First-principles data

## MoSe<sub>8</sub>TiW<sub>2</sub> [Pmm2], point defect P<sub>Se</sub> (next to 1 Ti and 2 W), on 1 of 16 sublattice sites
optPBE-vdW results
remark: doubtful: the average over energy may be far from the value at the Fermi level itself, and can even change the other way
density of states within about 0.4 eV of the Fermi energy: 0.353 states/eV per atom

## Hf3Ta2NbC6 [P-3m1], Pb substituting for Hf (site 2 of 2), 1 in 9
vdW-DF2 results
substitutional energy: 8.01 eV

## CaGeNi [P4/nmm], (100) surface, slab thickness = 8.3 Å
DFT (r2SCAN) results
WF: 3.27 eV

## TiAu4 [C2/m], Pb substituting for Ti, 1 in 6
hybrid DFT (HSE06) results
density of states within about 0.4 eV of the Fermi energy: 0.319 states/eV per atom

## MoCo2Al [P4/mmm], (110) surface, 3.8 Å film
HISS results
calculated band gap E<sub>g</sub>: 0.00 eV

## MgMnSe<sub>2</sub> [P-4m2]
DFT (r2SCAN) results
highest spin magnetic moment among all atomic sites: 4.343 μB

## CaHfPd<sub>6</sub> [P4/mmm]
DFT (r2SCAN) results
lattice constant a: 4.044 Å
lattice constant c: 8.046 Å

## Al<sub>3</sub>Ge<sub>2</sub>PdZr<sub>3</sub> [P31m], point defect Si<sub>Ge</sub>, on 1 of 6 sublattice sites
MS2 results
remark: doubtful: it includes the strain energy of another functional's geometry
substitutional energy: 0.03 eV

## Ba<sub>2</sub>Se<sub>4</sub>Si [P2<sub>1</sub>/m], point defect Sn<sub>Si</sub>, on 1 of 4 sublattice sites
hybrid DFT (HSE06) results
substitutional energy: 0.86 eV

## MnCN2 [R-3m], P substituting for N, 1 in 16
optB88-vdW results
remark: doubtful: it includes the strain energy of another functional's geometry
substitutional energy: 2.57 eV

## Ti2IrO5 [C2/m], neutral Ti vacancy (site 2 of 2), 48-atom cell, from the pure elements
hybrid DFT (HSE06) results
remark: doubtful: it includes the strain energy of another functional's geometry
formation energy E<sub>f</sub>: 1.55 eV

## Hf<sub>2</sub>IrPd [C2/m]
BEEF-vdW results
density of states within about 0.2 eV of the Fermi energy: 0.667 states/eV per atom

## Co<sub>3</sub>Ge<sub>4</sub>IrTa<sub>4</sub> [R3m]
DFT (r2SCAN) results
theoretical density: 11.46 g/cc
average nearest-neighbor distance ⟨d<sub>NN</sub>⟩: 2.489 Å
lattice constant a: 8.302 Å
lattice constant c: 10.08 Å
mean interatomic distance between cobalt and its 8 nearest neighbouring atoms: 2.516 Å
mean interatomic distance between iridium and its 8 nearest neighbouring atoms: 2.601 Å

## LaCoZn [P-62m], (10-10) surface, 6.1 Å film
DFT (r2SCAN) results
E<sub>surf</sub>: 1.16 J m-2

## Cu2HfSe3 [C2/m], (110) surface, 3.7 Å film
HLE16 results
ionization potential: 7.09 eV

## ClCrCs<sub>2</sub>I<sub>5</sub>In [I4mm]
DFT (r2SCAN) results
remark: not the ground state
volume: 41.1 Å³ per atom

## CuGa<sub>3</sub>Nd [I4mm]
SOGGA results
remark: doubtful: it includes the strain energy of another functional's geometry
formation energy per atom: -0.54 eV/atom

## Co3Ni3Si4 [Pmm2], Pd substituting for Ni (next to 2 Co, 3 Ni and 6 Si), 1 in 12
DFT (PBEsol) results
density of states within about 0.4 eV of the Fermi energy: 0.764 states/eV per atom
spin polarization P close to the Fermi level: -11.38 %
total spin magnetic moment of the cell: 2.982 μB
highest spin magnetic moment among all atomic sites: 0.504 μB

## AlLa<sub>14</sub>Y [P4/mmm], point defect Al<sub>La</sub>[0] (site 1 of 5), 32-atom host supercell
DFT (r2SCAN) results
mean radial displacement of the defect's first coordination shell (positive outward): -0.160 Å
largest displacement magnitude among host-lattice atoms: 0.219 Å

## GeSSe [P2<sub>1</sub>/c], 2D form, thickness 1 layer
SCAN+rVV10 results
ionization potential: 6.31 eV

## Ca2TiSiSe2O12 [C2]
PBEsol+DMFT results
largest paramagnetic-state d-shell local moment at long times: 0.000 μB
largest equal-time local magnetic moment of any d shell: 1.151 μB

## Ba3MoO6 [R-3], W substituting for Mo (site 2 of 2), 1 in 4
hybrid DFT (HSE06) results
calculated largest gap near E<sub>F</sub>: 3.858 eV
calculated gap between the highest occupied and lowest unoccupied levels: 3.858 eV

## Ca5Se4Te [I4/m], neutral Se interstitial, 30-atom cell, from the pure elements
DFT (PBEsol) results
formation energy E<sub>f</sub>: 1.58 eV

## CdPb<sub>2</sub>Se<sub>2</sub>Te [P-3m1]
hybrid DFT (HSE06) results
calculated direct gap E<sub>g</sub>,dir: 1.283 eV